First-principles data

| Formula | Space group | Case | Theory | Result |
|---|---|---|---|---|
| Mo1 Zn3 | Pm3̄m, cubic | Mo_{Zn}⁰, periodic cell with 32 atoms | r²SCAN+SOC | density of states within about 0.4 eV of the Fermi level 0.279 states/eV per atom |
| Co5 Fe1 Ni12 | Cmmm, orthorhombic | Fe_{Co}⁰ (site 2 of 3), periodic cell with 36 atoms | DFT (r2SCAN) | density of states within about 0.4 eV of the Fermi level 0.834 states/eV per atom; spin polarisation near the Fermi level -68.23 %; net spin moment of the cell 42.24 μB; largest spin moment on one atom 3.081 μB |